Calculated properties

crystal	space group	system	observed	theory	remark	result
tetragonal Mg2NaAlSe4	I-42m, no. 121	-	-	GGA-PBEsol	-	mean atomic volume 26.2 Å3/atom
hexagonal YPdSi	P63/mmc, no. 194	-	-	GGA-PBEsol	-	lowest zone-centre optic mode frequency (negative when imaginary) 56.56 cm^-1
monoclinic TiVPtS6	Cm, no. 8	-	-	rev-vdW-DF2	-	net spin moment 0.11 μB/atom
CaIrFeGe2	I-4m2	-	-	PBEsol+DMFT	-	computed band gap 0.00 eV
Ga2Al2B3As7	R3m	+3% biaxial strain in the (0001) plane	-	GGA-PBEsol	-	mean atomic volume 19.6 Å3/atom
Rh3P2	P-4m2	-	-	optB86b-vdW	doubtful: it includes the strain energy of another functional's geometry	formation energy from the elements -0.66 eV atom⁻¹
rhombohedral Mo3Co3Cu	R3m, no. 160	at 4 GPa	-	GGA-PBEsol	-	mean atomic volume 12.6 Å3/atom
cubic Ca3GeO5	P-43m, no. 215	-1% biaxial strain in the (001) plane	-	rSCAN	-	computed direct gap Eg,dir 3.232 eV
orthorhombic Hf2Ti2In	Pmmm, no. 47	-2% biaxial strain in the (001) plane	-	GGA-PBEsol	-	density of states within about 0.2 eV of the Fermi energy 1.452 states/eV per atom; mean in-plane stress (negative in compression) -1.513 GPa
rhombohedral Ba2PtCu	R3m, no. 160	-2.25% biaxial strain in the (0001) plane, other dimensions held	-	MS1	-	density of states within about 0.2 eV of the Fermi energy 0.913 states/eV per atom; Fermi-surface average of vF 3.068 10⁵ m/s
UPO	P4/nmm	-	-	PBEsol+U	doubtful	density of states within about 0.2 eV of the Fermi energy 0.415 states/eV per atom; spin polarisation of the electronic states near the Fermi level 43.35 %
cubic Mn6FeInO2	Fm-3m, no. 225	-	-	SevenNet-0 (machine-learned potential)	-	mean atomic volume 16.7 Å3/atom
trigonal Li14MnCuO9	P3, no. 143	+1% biaxial strain in the (0001) plane	-	GGA-PBEsol	-	density of states within about 0.4 eV of the Fermi energy 0.395 states/eV per atom; spin polarisation of the electronic states near the Fermi level 54.10 %; highest spin magnetic moment among all atomic sites 3.260 Bohr magnetons; strain-induced change in total energy 0.716 meV/atom; mean in-plane stress (negative in compression) 1.432 GPa
trigonal Mg6Rh2Pt	P-3m1, no. 164	-	-	PET-OMAD-S (machine-learned potential)	-	mean atomic volume 16.6 Å3/atom
rhombohedral SrSnHf2O6	R3, no. 146	-	-	r²SCAN	-	hole effective mass mh* harmonically averaged over directions 1.158 m_0; Voigt–Reuss–Hill shear modulus 36.70 GPa; modulus of elasticity (Hill average) 94.54 GPa; elastic constant C11 194.8 GPa; elastic constant C12 92.19 GPa
trigonal HfPd2O6	P-31m, no. 162	-	-	GGA-PBEsol	-	hole effective mass mh* harmonically averaged over directions 1.377 m_0
monoclinic Ti6C5S	C2/m, no. 12	-	-	r²SCAN	-	mean atomic volume 11.0 Å3/atom
epsilon-tantalum nitride	P-62m, no. 189	+3% uniaxial strain along [1-100]	unstrained TaN (ε, hexagonal, P-62m): band gap = 0 eV (a metal, no gap)	HSE	-	computed band gap 0.00 eV
orthorhombic Cd2Pb3Sn3S8	Pmm2, no. 25	+0.5% uniaxial strain along [100]	-	r²SCAN	-	longest Sn–neighbour distance in the first coordination sphere 3.182 Å; strain averaged over the two transverse directions -0.160 %
triclinic BaAg2HfTeS2Se	P1, no. 1	-	-	optB88-vdW	doubtful: it includes the strain energy of another functional's geometry	formation energy from the elements -1.07 eV atom⁻¹
rhombohedral CB4Cl6O	R3m, no. 160	at 0.5 GPa	-	evGW0@PBEsol	-	computed band gap 7.16 eV
trigonal Ti2PdNi3Al2	P3m1, no. 156	+1% uniaxial strain along [1-100]	-	EAM (force field)	-	mean atomic volume 15.6 Å3/atom
AlB2-type vanadium diboride	-	-	bulk modulus = 322 GPa	GGA-PBEsol	-	bulk modulus K 300 GPa
NaInSe2	I-42d	on the lattice of NaInS2	-	GGA-PBEsol	-	hole effective mass mh* harmonically averaged over directions 0.438 m_0
monoclinic VNi2Si	P21/m, no. 11	-	-	GGA-PBEsol	-	computed band gap 0.00 eV
Rb2SbSeCl5	I4mm	-	-	mBJ	-	computed direct gap Eg,dir 1.109 eV
Co2Pt2NiAl5	Amm2	+2.4% uniaxial strain along [010]	-	SCAN+rVV10	-	density of states within about 0.2 eV of the Fermi energy 0.385 states/eV per atom; spin polarisation of the electronic states near the Fermi level -6.66 %
triclinic Li4In2Al2Se3S5	P1, no. 1	+0.5% biaxial strain in the (100) plane	-	HSE	-	computed band gap 3.61 eV
cubic Y4C3	I-43d, no. 220	at 1.5 GPa	-	HSE	-	computed band gap 1.10 eV
monoclinic Zr2Au4Zn3	C2/m, no. 12	-	-	r2SCAN+SOC	doubtful: it includes the strain energy of another functional's geometry	formation energy from the elements -0.43 eV atom⁻¹
triclinic C2ClNO	P-1, no. 2	at 1 GPa	-	HSE06+D3	-	lattice parameter a 3.926 Å; unit-cell parameter b 6.636 Å; lattice parameter c 6.687 Å; density 1.779 g/cm3; nearest-neighbor distance averaged over all atoms 1.279 Å; minimum first-shell distance around C 1.152 Å
monoclinic La4Zn4SiGe3	C2, no. 5	-	-	GGA-PBEsol	-	bulk modulus K 79 GPa